At the hybrid DFT (HSE06) level, Cs2PdBiSb (space group Amm2) (1 + 1 superlattice) shows a Bi–neighbour distance averaged over the 3 closest atoms of 2.817 Å.